formula  case  functional  remark  result
Si(110) surface with all other surface sites capped by H  reaction GeH3Cl(g) → GeH3* + Cl* (dissociative adsorption) at two bonded surface atoms (bare Si and bare Si), slab model with a 1.25 nm² lateral cell  rev-vdW-DF2//r2SCAN+rVV10  r2SCAN+rVV10 missed its lab check on barriers  activation barrier (from the adsorbed state) 0.08 eV; transition-state energy (relative to the separated reactants) -0.42 eV; reverse barrier 2.16 eV; overall barrier (largest rise from any state to a later one) 0.08 eV
α-cristobalite SiO2(101) with 2.4 OSiMe3 and 2.4 OH per nm²  reaction O-H* + HfCl4 → O-HfCl3* + HCl (first ligand exchange), 1.63 nm² cell  r2SCAN+rVV10  this method missed its lab check on barriers  activation barrier (from the adsorbed state) 0.67 eV; transition-state energy (relative to the separated reactants) -0.30 eV; reverse barrier (from the adsorbed products) 0.29 eV; overall barrier (largest rise from any state to a later one, desorption included) 0.84 eV